DFT results

Formula  Symmetry  System  Functional  Remark  Result
MgAgAs-type GePtTi  -  -  LDA  -  hole eff. mass (directional harmonic avg.) 0.658 mₑ
GaIn2N3  Immm  -  PBEsol  -  hole eff. mass (directional harmonic avg.) 0.638 mₑ; G_VRH 109.7 GPa; Hill-averaged Young's modulus 275.7 GPa; polycrystalline Poisson's ratio ν (Hill average) 0.256; longitudinal wave speed cL in a polycrystal 6.407 km/s
B6P  R-3m  +2.4% biaxial (0001) strain at constant perpendicular cell length  r2SCAN  -  hole eff. mass (directional harmonic avg.) 0.549 mₑ; ΔE vs. the undeformed cell 15.93 meV atom⁻¹; direction-averaged in-plane stress σip (positive for tension) 12.61 GPa
B3N2P  I-4m2  -  GLLB-SC  doubtful  hole eff. mass (directional harmonic avg.) 0.429 mₑ